DFT results

In5N2Sb3 in Imm2 (-1.6% uniaxial strain along [010]) was studied in DFT (PBEsol), where its average volume per atom equals 23 Å3/atom.